Computed values

crystal & symmetry & system & experimental value & functional & remark & CBM effective mass [m₀] \\
\hline
trigonal NaGeBiTe3 & P3m1 & uniaxially strained by -1% along [0001] & - & DFT (r2SCAN) & - & 0.21 \\
orthorhombic ZrMnCu2S4 & Fmm2 & - & - & DFT (r2SCAN) & - & 0.62 \\
Cu2C2N2SeS & Pm & - & - & HLE16 & - & 2.01 \\
rhombohedral Ca2NCl & R-3m & - & - & DFT-LDA & - & 0.58 \\
trigonal SrBa3Ge2O6 & P-3m1 & (10-10)-plane biaxial strain: +1% & - & rSCAN & doubtful & 0.96 \\
triclinic ordered Ta1.5Nb0.5O3 & P-1 & uniaxially strained by +2.4% along [100] & - & DFT (PBEsol) & doubtful & 1.88 \\
SrCaCu4O4 & I-4m2 & - & - & DFT-LDA & - & 0.45 \\
monoclinic ScO2 & C2/m & ε_biax = +2.4% in the (001) plane, all other strains zero & - & DFT (PBEsol) & - & 1.61 \\
MgIn2S4 & R-3m & - & - & r2SCAN+D3(BJ) & - & 0.21 \\
orthorhombic Al5P2AsSb2 & Imm2 & - & - & DFT (PBEsol) & - & 0.21 \\
C5H12N2S & P21/c & at 0.5 GPa & - & MS0 & doubtful & 3.48 \\
cubic Kr & Fm-3m & P = 4.5 GPa & Kr (solid, Fm-3m) at ambient pressure: electron mass = 0.5 m_e (from Wannier series of methyl iodide impurity, impurity absorption spectra) & HSE06+D3 & - & 0.37 \\
monoclinic ordered SnTe0.125Se0.875 & Cm & - & - & r2SCAN+rVV10 & doubtful & 0.24 \\
Hg3ZnSTe3 & R3m & - & - & hybrid DFT (HSE06) & - & 0.05 \\
rhombohedral F & R-3m & P = 8 GPa & - & r2SCAN+D4 & - & 1.20 \\
Li2MnSnSe4 & I-4 & - & - & DFT (PBEsol) & - & 0.89 \\
rhombohedral CuRbF6 & R-3 & constrained to the RbAuF6 lattice & - & DFT (r2SCAN) & doubtful: two programs disagree under PBEsol & 5.35 \\
rhombohedral Ga4CdP4S & R3m & - & - & DFT (r2SCAN) & doubtful & 0.16 \\
orthorhombic TiHf2GeO8 & Cmmm & - & - & r2SCAN+rVV10 & - & 1.11 \\
cubic Sn2La2O7 & Fd-3m & - & - & WC & - & 0.32 \\
monoclinic Cd2As3I & C2/c & ε_biax = +2% in the (010) plane, all other strains zero & - & DFT (r2SCAN) & - & 0.28 \\
monoclinic AuSb3O6 & P2/m & - & - & WC & doubtful & 1.15 \\
alpha-SnSe & - & [010]–[001] shear strain: +2.25% & - & OFR2 & - & 0.22 \\
rhombohedral GeZr3SnO10 & R3m & constrained to the HfZr3SnO10 lattice & - & DFT (r2SCAN) & - & 0.78 \\
monoclinic NbBiCa2O6 & C2/m & - & - & WC & - & 0.45 \\
monoclinic Sr2GeO2S2 & C2/m & - & - & WC & - & 0.33 \\
cubic ordered Mg0.25Zn0.75Po & P-43m & - & - & LAK & - & 0.02 \\
trigonal GaCdInF6 & P312 & - & - & DFT (r2SCAN) & - & 0.52 \\
MgCdS2 & P3m1 & +1% biaxial strain in the (10-10) plane & - & MS1 & - & 0.23 \\
hexagonal Li2Ba2SbBi & P-6m2 & [0001]–[11-20] shear strain: +1.5% & - & DFT (r2SCAN) & doubtful & 0.37 \\
tetragonal SnSrO3 & - & -3.6% strain along [110], no Poisson relaxation & - & DFT (r2SCAN) & - & 0.32 \\
monoclinic Bi2FeF8 & C2/m & - & - & DFT (r2SCAN) & - & 1.33 \\